Calculated properties

compound, case, method, remark, result
pristine amorphous Al2O3 surface, "reaction AlCl3(CO)* + CO(g) → AlCl3(CO)2* at a top Al atom (originally bonded to 3 O), 1.11 nm² surface cell", HSE06-D3(BJ)//r²SCAN+rVV10, not checked against measurements; a state may be metastable; one patch of a glass that a learned potential made, ligand uptake energy (negative = exothermic) -0.02 eV
bare (-111)-oriented monoclinic HfO2 surface, "ordered monolayer of the phosphonic acid C2H7O3P (R-PO(OH)2 → RPO3H* + H*, R = ethyl, H* on a surface anion), molecular coverage 2.29 nm⁻², 1 per periodic cell", BEEF-vdW on rev-vdW-DF2 geometries, "this kind of calculation missed its lab check; such changes were mostly too negative; protons moved, so the layer isn't quite the equation's product", "work function shift relative to the uncoated surface, from the vacuum potential step in the absence of band bending -1.29 eV"
Y atom inserted into amorphous Si3N4, "net charge +1, Fermi energy at midgap, cell average over ground-state sites", DD-PBE0 on r²SCAN geometries, not checked against measurements; a learned potential made the glass; the guest binds to a flaw of the glass in some cells; the glass settled further in some cells, solution energy with a gas-phase Y atom as reference -5.80 eV
HNMe2 adsorbed on bare Cu(111), "undissociated, 1.14 molecules/nm²", rev-vdW-DF2, -, shortest adsorbate–surface N–Cu distance 2.15 Å